DFT results

When the reaction Ti(NMe2)4 → C8H23N4Ti* + H* (by C-H scission; Ti(NMe2)4 = tetrakis(dimethylamido)titanium) on pristine Mo(110) (1.12 nm² periodic slab model) is calculated with r2SCAN+rVV10, the Bader charge on the reacting Mo atom in the transition state is 0.09 e, the Bader charge on the reacting C atom in the transition state is 0.17 e and the Bader charge on the reacting H atom in the transition state is -0.18 e.